{"formula": "tetragonal Cs2Ca2BrCl5", "sg": "I4/mmm, No. 139", "xc": "PET-OMat-S+D3(BJ) (machine-learned potential)", "remark": "doubtful: the cell and its end members may not have kept one structure", "mixing enthalpy with respect to Pm-3m CsCaBr3 and Pm-3m CsCaCl3 [meV/atom]": 2.081}
{"formula": "orthorhombic Na2LiTe3 (100)", "sg": "Cmcm, No. 63", "case": "14.1 Å thick", "xc": "PBEsol", "E_surf [J/m²]": 0.30}